Calculated properties

Compound, Method, Remark, Result
cubic Ba2MgWO6(111) covered by 413 MAX phase AlTi4N3(0001), r2SCAN+rVV10 with HSE06 band edges, this method failed a lab check: a barrier's change between two metals on one substrate, electron barrier height 0.25 eV; hole barrier height 4.04 eV
"LaYO3/CaxPb1−xZrO3 (x = 0.5), strained to BaSnO3 (001)", a dielectric-dependent hybrid with spin–orbit coupling, -, VBM of the first layer relative to the second layer -0.891 eV; calculated E_g(first layer) 6.851 eV; calculated E_g(second layer) 4.360 eV
TiO2(110) (P42/mnm) covered by orthorhombic CuSe2(101), r2SCAN+rVV10 with HSE06 band edges, this method failed a lab check: a barrier's change between two metals on one substrate, electron barrier height 0.70 eV; hole barrier height 2.67 eV
"amorphous SiO2/largely crystalline HfO2 stack with an Li–Mg oxide layer, 50% Li and 50% Mg", r2SCAN meta-GGA, a learned potential made the glass, ΔVt -0.678 V; increase in stack thickness 1.218 Å; per-cation energy referenced to the corresponding crystalline oxide -0.302 eV
β-MoTe2(001) grown on tetragonal Rb2HgO2(001), r2SCAN+rVV10, -, minimum interfacial distance 3.60 Å; interfacial dipole 1.67 eV
HfMo2 on AlGaAs2(110), r2SCAN with HSE06 band edges, this method failed its lab check, electron barrier height 0.66 eV; hole barrier height 1.07 eV
WSi2N4/SnSb2Te4 van der Waals heterostructure, HSE06 with r2SCAN's spin-orbit shift, -, calculated E_g(bottom layer) 0.585 eV; calculated E_g(top layer) 2.730 eV
amorphous Ti0.6Be0.4O1.37N0.15 on GaN, r2SCAN with hybrid band edges, a learned potential made the glass, valence-edge offset (hole barrier) 0.594 eV
hexagonal Ti2AlC(0001) grown on tetragonal ZnSnP2(110), r2SCAN+rVV10, -, minimum interfacial distance 2.46 Å; interfacial dipole 0.19 eV
tetragonal AlGaAs2(001) [zincblende (100)]/tetragonal SrS2(112) heterojunction, r2SCAN+rVV10 with HSE06 band edges, -, VBM of the film relative to the substrate 0.44 eV; CBM of the film relative to the substrate -0.18 eV
stannite-type Ag2ZnSnS4(001) covered by hexagonal NbAu2(11-20), r2SCAN+rVV10 with HSE06 band edges, this method failed a lab check: a barrier's change between two metals on one substrate, electron barrier height 0.56 eV; hole barrier height 0.76 eV
Fm-3m BaF2(111) on Fm-3m HfN(100), r2SCAN+rVV10, this method missed its lab check, out-of-plane static permittivity of the film's bulk crystal 7.33; bulk electronic dielectric constant of the film material normal to the interface 2.30
I4/mmm Ba4As2O(001) on P-1 Nb2Se9(001), r2SCAN+rVV10 with HSE06 band edges, -, VBM of the film relative to the substrate 0.61 eV; CBM of the film relative to the substrate 0.25 eV
Ia-3 In2O3(100) on F-43m BP(100), r2SCAN+rVV10 with HSE06 band edges, -, VBM of the film relative to the substrate -2.77 eV; CBM of the film relative to the substrate -2.12 eV
tetragonal CuAl2(101) grown on trigonal GeO2(10-11), r2SCAN+rVV10, -, minimum interfacial distance 1.75 Å
orthorhombic SrSn(111) grown on orthorhombic Ca3SiO(100), r2SCAN+rVV10, -, minimum interfacial distance 2.93 Å; interfacial dipole 1.35 eV